First-principles data

[DFT (r2SCAN)] ZrNbIn2 [P4/mmm]: imaginary part of the interband dielectric function at 0.5 eV = 52, imaginary part of the interband dielectric function at 0.75 eV = 51, imaginary part of the interband dielectric function at 1 eV = 28, imaginary part of the interband dielectric function at 1.25 eV = 21, imaginary part of the interband dielectric function at 1.5 eV = 17, imaginary part of the interband dielectric function at 2 eV = 16
[DFT (r2SCAN)] YFe4Al [F-43m]: imaginary part of the interband dielectric function at 0.5 eV = 123, imaginary part of the interband dielectric function at 0.75 eV = 92, imaginary part of the interband dielectric function at 1 eV = 34, imaginary part of the interband dielectric function at 1.25 eV = 22, imaginary part of the interband dielectric function at 1.5 eV = 21, imaginary part of the interband dielectric function at 2 eV = 19
[DFT (r2SCAN)] CaCuSn2 [Cmcm]: imaginary part of the interband dielectric function at 0.5 eV = 34, imaginary part of the interband dielectric function at 0.75 eV = 36, imaginary part of the interband dielectric function at 1 eV = 36, imaginary part of the interband dielectric function at 1.25 eV = 28, imaginary part of the interband dielectric function at 1.5 eV = 23, imaginary part of the interband dielectric function at 2 eV = 19
[DFT (r2SCAN)] HfFeIr [Imma]: imaginary part of the interband dielectric function at 3 eV = 19, imaginary part of the interband dielectric function at 5 eV = 10
[DFT (r2SCAN)] Pt3Zn8 [C2/m]: imaginary part of the interband dielectric function at 3 eV = 14, imaginary part of the interband dielectric function at 5 eV = 7.6
[DFT (r2SCAN)] Sr3Pd4Sn4 [C2/m]: imaginary part of the interband dielectric function at 3 eV = 5.8, imaginary part of the interband dielectric function at 5 eV = 5.4
[r²SCAN+rVV10] LaAuSb2 [P4/nmm]: imaginary part of the interband dielectric function at 3 eV = 15, imaginary part of the interband dielectric function at 5 eV = 6.7
[r²SCAN+rVV10] In4GaBi3 [C2/m]: imaginary part of the interband dielectric function at 3 eV = 7.3, imaginary part of the interband dielectric function at 5 eV = 2.9
[DFT (r2SCAN)] Cu3InS4 [Pmn2_1]: imaginary part of the interband dielectric function at 3 eV = 1.8, imaginary part of the interband dielectric function at 5 eV = 5.8
[DFT (r2SCAN)] La2PtAg [P4/mmm]: imaginary part of the interband dielectric function at 3 eV = 8.0, imaginary part of the interband dielectric function at 5 eV = 9.8
[DFT (r2SCAN)] Pd12Ga3Sb [P4/mmm]: imaginary part of the interband dielectric function at 3 eV = 13, imaginary part of the interband dielectric function at 5 eV = 5.5
[r²SCAN+rVV10] Fr2AgBr4 [I4/mmm]: imaginary part of the interband dielectric function at 0.5 eV = 16, imaginary part of the interband dielectric function at 0.75 eV = 1.9, imaginary part of the interband dielectric function at 1 eV = 0.67, imaginary part of the interband dielectric function at 1.25 eV = 2.4, imaginary part of the interband dielectric function at 1.5 eV = 1.7, imaginary part of the interband dielectric function at 2 eV = 1.7